{"compound": "In-Ga-Zn oxide (amorphous, 2:3:1 metal atomic ratio)", "system": "O atom (bonded to 3 Ga; 2.83 Å from the defect) at an O vacancy holding one H (charge -1; as H on metal; the missing O was bonded to 1 In, 2 Ga and 1 Zn; nearest metals Zn at 1.5 Å, Ga at 1.8 Å, Ga at 2.1 Å, Zn at 2.6 Å and In at 3.6 Å)", "method": "r²SCAN", "remark": "such values missed their lab check; a learned potential made the glass; metals trap two of the electrons, and in HSE06 such forms are almost never as stable as charge +1", "quadrupole coupling C_Q of ¹⁷O [MHz]": 5.11, "field-gradient asymmetry η": 0.78}
{"compound": "cubic Al (aluminum)", "space_group": "Fm-3m", "system": "(111) cleavage through a layer of substitutional As on Al sites, Γ_As = 3.63 nm⁻² (1 per 4 primitive 2D cells), cell charge q = 0, cleaved between atomic planes spaced by 2.30 Å", "method": "r²SCAN", "traction (at a rigid opening of 2.2 Å) [GPa]": 2.25}
{"compound": "Si0.5Ge0.5(100)-(2×1) with one H on each dimer atom, after exchanging 3.3 H per nm² for F", "system": "removal of one surface atom as SiF(g), surface unit cell of 1.23 nm²", "method": "rev-vdW-DF2//r²SCAN+rVV10", "remark": "not checked against measurements; an upper bound; one random arrangement of the alloy", "removal energy (at the easiest site found, with any ligands taken from the surface) [eV]": 5.04}
{"compound": "amorphous In-Ga-Zn oxide (In:Ga:Zn = 3:1:2)", "system": "Ga atom (bonded to 4 O; 2.88 Å from the defect) at interstitial H (charge +1; as a hydroxyl; nearest metals Zn at 2.4 Å, In at 2.5 Å, Ga at 2.6 Å, Ga at 2.9 Å and In at 2.9 Å)", "method": "HSE06 on r²SCAN geometries", "remark": "such values missed their lab check; a learned potential made the glass; includes a lasting rearrangement of the glass", "quadrupole coupling C_Q of ⁷¹Ga [MHz]": -14.3}
{"compound": "a-Si3N4 surface bearing 4.3 NH2 groups and 4.3 NH groups per nm²", "system": "reaction N-H* + Hf(MeCp)2Me(OMe) → N-Hf(MeCp)2Me* + MeOH (Hf(MeCp)2Me(OMe) = methoxo(methyl)bis(methylcyclopentadienyl)hafnium) at a full inhibitor layer of butanal (bound by butanal → C4H8O*; 0.9 per nm²), 1.16 nm² surface unit cell", "method": "ωB97M-V//r²SCAN+rVV10", "remark": "not checked against measurements; its edge-sharing tetrahedra may be unusually reactive; one patch of a glass that a learned potential made; the slab has a lower form", "transition-state energy (relative to the separated reactants) [eV]": -0.02, "activation barrier (from the adsorbed state) [eV]": 1.23, "shift of the transition-state energy by the inhibitor (inhibited less uninhibited surface, each at its best site) [eV]": 0.16, "reaction energy (from the separated reactants to the adsorbed products) [eV]": -0.74, "reaction energy (from the separated reactants to the separated products) [eV]": -0.16}
{"compound": "gas-phase reaction Ca(dmp)2 → Ca(dmp) + dmp", "system": "dmp: 3-dimethylaminopropyl", "method": "a collision-limit estimate on ωB97M-V//PBE0-D3(BJ)", "remark": "not checked against measurements", "log10 of an upper bound on the high-pressure rate constant in s⁻¹ (200 °C)": -11.2, "log10 of an upper bound on the high-pressure rate constant in s⁻¹ (300 °C)": -5.6, "log10 of an upper bound on the high-pressure rate constant in s⁻¹ (400 °C)": -1.6}
{"compound": "short-circuited W(110)/Pca2_1-Hf0.5Zr0.5O2(001)/W(110) heterostructure", "system": "8-cation-plane ordered alloy film, W (bcc) strained to match, abrupt contacts, up-polarized single-domain state, P vs. cubic fluorite, top contact with 1/6 added O per terminal cation", "method": "RPBE on r²SCAN+rVV10 geometries", "remark": "not checked against measurements", "shift of the top interface's electron barrier from the stoichiometric interface's [eV]": -0.02}
{"compound": "pseudomorphic Ir on Pd(110)", "method": "rev-vdW-DF2", "remark": "the same calculation in r2SCAN+rVV10 missed its lab check on wetting", "energy per atom to add monolayer 1 from the unstrained bulk metal (negative if it wets) [eV]": 1.06, "energy per atom to add monolayer 2 from the unstrained bulk metal [eV]": -0.27, "energy per atom to add monolayer 3 from the unstrained bulk metal [eV]": 0.22, "change in surface energy from the first monolayer, against the bulk metal [J/m²]": 1.57, "binding energy per atom of the first monolayer against free atoms (positive if bound) [eV]": 6.65, "energy per atom to bury the first monolayer under the substrate's top layer [eV]": -0.63}
{"compound": "adsorbed MoBr4 on the Mo–Si-terminated t-MoSi2(110) surface (t = tetragonal)", "method": "rev-vdW-DF2", "remark": "this method missed its lab check on binding energies", "harmonic free energy of adsorption at 10 Pa (200 °C) [eV]": -3.96, "harmonic free energy of adsorption at 10 Pa (300 °C) [eV]": -3.66, "harmonic free energy of adsorption at 10 Pa (400 °C) [eV]": -3.36}
{"compound": "α-cristobalite SiO2(101) surface with a single-silanol density of 4.9 nm⁻²", "system": "reaction O-HfCl3* + H2O → O-HfCl2(OH)* + HCl (co-reactant's ligand exchange; following O-H* + HfCl4 → O-HfCl3* + HCl; the grafted Hf is bonded to one O and one OH of the surface), surface cell area 1.63 nm²", "method": "transition-state theory on rev-vdW-DF2//r²SCAN+rVV10", "remark": "r2SCAN+rVV10 missed its lab check on barriers; the products lie above the transition state", "log10 of the rate of crossing the barrier in s⁻¹ (from the gas at 1 Torr, per free site, 200 °C)": 2.9, "log10 of the rate of crossing the barrier in s⁻¹ (from the gas at 1 Torr, per free site, 300 °C)": 2.9, "log10 of the rate of crossing the barrier in s⁻¹ (from the gas at 1 Torr, per free site, 400 °C)": 3.0, "log10 of the rate constant of crossing the barrier in s⁻¹ (from the adsorbed state, 100 °C)": 2.3, "log10 of the rate constant of crossing the barrier in s⁻¹ (from the adsorbed state, 200 °C)": 4.8, "log10 of the rate constant of crossing the barrier in s⁻¹ (from the adsorbed state, 300 °C)": 6.4}
{"compound": "α-alumina", "space_group": "R-3c", "system": "Bi-for-Al substitution, charge -2, atom: Al with 6 O at 1.89 to 2.18 Å, 2.8 Å from the defect", "method": "r²SCAN ΔSCF", "remark": "such values missed their lab check, which had only other elements; less sure, as charge may have moved towards the hole", "core-level Al 2p binding-energy shift (relative to the perfect crystal) [eV]": -1.07, "final-state (screening) part of the Al 2p shift (relative to the perfect crystal) [eV]": -0.61}
{"compound": "h-BN on monolayer MoS2", "system": "mean line of the regular B atoms inside the h-BN in a stack", "method": "PBEsol on HSE06+D3(BJ) geometries", "remark": "one small model of the interface", "standard deviation over atoms of the initial-state B 1s shift [eV]": 0.00}